Computed values

tetragonal Sc2Pd9Ga intermetallic (P4/mmm) was studied in DFT-r2SCAN, where its N(E) within ~0.4 eV of EF equals 0.612 states/eV per atom, its G_Hill equals 55.77 GPa, its E_VRH equals 150.3 GPa, its elastic tensor component C11 equals 203.9 GPa, its elastic tensor component C12 equals 142.2 GPa and its elastic tensor component C13 equals 144.7 GPa.
Within GAM, tetragonal holmium monoselenide (HoSe) (I4/mmm) (+3% uniaxial strain along [100], other dimensions held) is found to have a N(E) within ~0.4 eV of EF of 3.699 states/eV per atom and a largest local spin magnetic moment μ_spin of 3.086 μ_B.